Calculated properties

PBEsol run on WSSe, 2D sheet, biaxially strained in plane by +2% (remark: doubtful) finished: ionization potential = 5.05 eV